DFT results

CMgN$_{2}$ [#166]
functional: r²SCAN+rVV10
lowest Γ-point optical vibrational wavenumber: 263 cm^-1
wavenumber of the highest vibrational mode at the Brillouin zone center with TO–LO splitting: 2286 cm^-1

potassium cobalt sulfide KCo$_{2}$S$_{2}$ [#139]
functional: r²SCAN
lowest Γ-point optical vibrational wavenumber: 103 cm^-1
highest zone-centre vibrational wavenumber excluding the longitudinal-optical (LO) shift: 324 cm^-1

ClCsSrTe [#129]
functional: r²SCAN+rVV10
lowest Γ-point optical vibrational wavenumber: 24 cm^-1
wavenumber of the highest vibrational mode at the Brillouin zone center with TO–LO splitting: 170 cm^-1

Zr4PtSi4 [C2/m]
functional: r²SCAN
lowest Γ-point optical vibrational wavenumber: 105 cm^-1
highest zone-centre vibrational wavenumber excluding the longitudinal-optical (LO) shift: 425 cm^-1

TlNO3 [Pnma]
functional: r²SCAN+rVV10
lowest Γ-point optical vibrational wavenumber: 30 cm^-1
wavenumber of the highest vibrational mode at the Brillouin zone center with TO–LO splitting: 1437 cm^-1

CsGeI$_{3}$ [#160]
functional: r²SCAN+rVV10
lowest Γ-point optical vibrational wavenumber: 32 cm^-1
wavenumber of the highest vibrational mode at the Brillouin zone center with TO–LO splitting: 169 cm^-1

titanium manganese hydride Ti$_{6}$Mn$_{7}$H$_{2}$ [#5]
functional: r²SCAN
lowest Γ-point optical vibrational wavenumber: 92 cm^-1
highest zone-centre vibrational wavenumber excluding the longitudinal-optical (LO) shift: 1443 cm^-1

K35F39 [P2/m]
functional: r²SCAN+rVV10
lowest Γ-point optical vibrational wavenumber: 19 cm^-1
wavenumber of the highest vibrational mode at the Brillouin zone center with TO–LO splitting: 576 cm^-1

Sc-Ti-Fe compound ScTi$_{3}$Fe$_{8}$ [#156]
functional: r²SCAN
lowest Γ-point optical vibrational wavenumber: 130 cm^-1
highest zone-centre vibrational wavenumber excluding the longitudinal-optical (LO) shift: 375 cm^-1